Computed values

- WRuPtPd in Pmmm, No. 47: DFT-PBEsol formation energy -0.07 eV per atom